Simulation summary

At the rev-vdW-DF2 level, gaseous B3S3Br3 (SMILES BrB1SB(Br)SB(Br)S1) (from the solid, SG P21/c, 4 formula units in the primitive cell) shows a dipole moment of 0.01 D, a lowest harmonic wavenumber of 52 cm-1, a mean B-Br bond length of 1.930 Å and a mean B-S bond length of 1.803 Å.

According to PBEsol ΔSCF on r2SCAN geometries, the complex formed by a boron antisite on the nitrogen site and magnesium at the boron position (B_N–Mg_B) in h-boron nitride (space group P63/mmc, No. 194) (at the measured lattice, charge +1, atom: N with 3 B at 1.47 to 1.48 Å and 1 Mg at 2.26 Å, 2.3 Å from the defect) (remark: such values missed their lab check) has a core-level N 1s binding-energy shift (relative to the perfect crystal) of 1.56 eV.

According to binary-encounter-Bethe (BEB) theory on Hartree-Fock orbitals with an ωB97M-V threshold, gaseous WCl5(OH) (name: pentachloro(hydroxo)tungsten) (remark: not checked against measurements) has a total electron-impact ionization cross section at 12 eV of 0.221 Å² and a total electron-impact ionization cross section at 15 eV of 2.00 Å².

At the r2SCAN meta-GGA level, Si on Ga's site near the interface of amorphous Al2O3 on amorphous InGaZnO4 (0.3 Å into the amorphous InGaZnO4 from interface 2, at a site bonded to 5 O, Fermi level at the VBM of amorphous InGaZnO4, against Si and α-Ga) (remark: one site in one model; not converged with the cell's size; not checked against measurements) shows a formation energy (charge +2) of -3.96 eV.

According to r2SCAN on HSE06 geometries, Pt on Ga's site in wurtzite GaN (space group P63mc) (charge -1, spin 1, about C3v symmetry, nucleus: N with 4 Ga at 1.93 to 1.96 Å, 4.96 Å from the atom with the most spin, mean of 6 alike) has a quadrupole coupling eQVzz/h of ¹⁴N of -0.14 MHz and a net spin on the atom (in its Voronoi cell) of 0.011 electrons.

At the ωB97M-V/SMD//B3LYP-D4 level, INT2 for Si–O bond cleavage in SiH2(GeH3)-OH (SiGe cluster model) by aqueous HF2⁻ (3 further explicit waters, etchant at 1 mol/L, associative path; at this point: adduct) shows a Si-O Wiberg bond order (bond to the leaving group) of 0.33, an intrinsic atomic orbital charge on the central Si of 0.95 e, an intrinsic atomic orbital charge on the leaving O of -0.75 e and a Si-F Wiberg bond order (new bond) of 0.46.

At the HSE06 on r2SCAN+rVV10 geometries level, zinc blende AlN with Mg on 8.33% of the cation sites and V on 4.17% of the cation sites (stress-free, one quasi-random Al42Mg4V2N48 cell) (remark: not checked against measurements) shows a highest filled level relative to the wurtzite phase's (aligned at the anions) of 0.77 eV and a lowest empty level relative to the wurtzite phase's (aligned at the anions) of -0.30 eV.

At the HSE06 hybrid DFT level, chromium at the antimony position (Cr_Sb) in stibnite diantimony trisulfide (4c site, 5-fold coordinated by sulfur, average site–S distance 2.70 Å) (remark: this method missed its lab check on levels) shows a zero phonon line (hole capture at charge -1) of 1.08 eV, a relaxation energy (hole capture at charge -1) of 0.66 eV, a mean phonon energy (hole capture at charge -1) of 28 meV, a lower bound on the Huang Rhys factor (hole capture at charge -1) of 23.6 and a classical barrier to nonradiative capture (hole capture at charge -1) of 0.07 eV.

At the r2SCAN meta-GGA level, P trapped at a vacancy of Al in Ti2AlC (space group P63/mmc, No. 194) (phosphorus with 6 Ti and 6 Al in its coordination shell) (remark: rough, from a coarse k-mesh) shows a relaxation volume of -7.5 Å³.

According to r2SCAN on PBEsol geometries, structurally amorphous W60B15N25 (generated by melt quenching) (remark: some light atoms bonded to each other; a learned potential made the glass) has a density of states at the Fermi level of 0.42 states/(eV atom).

At the r2SCAN meta-GGA level, rhenium diffusing by the vacancy mechanism in hafnium(IV) carbide (space group Fm-3m, No. 225) (on the Hf sublattice, in a pair with one Hf vacancy) shows a Bader charge of Re (in the lowest state) of 1.12 e, a magnetic moment of Re (in the lowest state) of 0 μB, a relaxation volume (in the lowest state) of -3.6 Å³ and a shortest Re-C distance (in the lowest state) of 1.95 Å.

According to DFT (PBEsol), the band of the bend of SiH bonded to three Si (10 modes per cell) at the reacting site before the step Si-H* + MoOCl4 → Si-MoOCl3* + HCl on Si(100)-(2×1), with one H on each dimer atom (1.2 nm² cell) (remark: not checked against measurements; rough, from few k-points) has an infrared intensity (per cell, summed over both in-plane directions) of 2900 km/mol.

According to r2SCAN meta-GGA, the O interstitial near the SiO2/4H-SiC(1-100) interface (4.7 Å past interface 2 into the amorphous SiO2, for q = 0 bound to 1 O + 1 Si, for q = -2 bound to 2 Si) (remark: one site in one model; shallow levels aren't counted) has a stable charge with the Fermi level at the VBM of 4H-SiC of 0.00 e and a stable charge with the Fermi level at the CBM of 4H-SiC of -2 e.

According to RPBE//rev-vdW-DF2, the elementary step Ir(acac)2* + H* → Ir(acac)* + acacH* over Ir(211) (Hacac: acetylacetone (enol), acac: acetylacetonate) (remark: the saddle is only one stage's, and another may be higher; the barrier may be far too high, as the path may not begin at the reactant's lowest pose; DFT didn't follow the whole path) has an activation barrier from the separately adsorbed reactants of 1.64 eV.

At the RPBE//rev-vdW-DF2 level, the reaction Si3H8* → SiH3SiHSiH3* + H* on Si-terminated IrSi(011) (axes b < a < c) precovered with 4.4 PF3 per nm² (in-plane cell area 1.57 nm²) (remark: an adsorbate has partly split) shows a reverse activation barrier from the separately adsorbed products of 1.66 eV.

At the r2SCAN+rVV10 level, the band of the bend of OH bonded to Hf and O (the higher in wavenumber of 2 such; one mode per cell) at the reacting site after the step O-HfCl3* + H2O2 → O-HfCl2(OOH)* + HCl (earlier: HfCl4 binds at O-H and loses Cl as HCl) on hydroxylated (101) face of α-cristobalite SiO2 with 4.9 OH nm⁻² present as single silanols (in-plane cell area of 1.6 nm²) (remark: such values missed their lab check in r2SCAN+rVV10; the product may have lower forms) shows a harmonic wavenumber of 1276 cm-1 and a harmonic wavenumber with D in place of H of 943 cm-1.